* gas-phase reaction Cu(OEt) → Cu + OEt: CCSD(T)//PBE0-D3(BJ) (remark: not checked against measurements; the program warned about an electronic state) bond dissociation enthalpy at 298 K 266.9 kJ/mol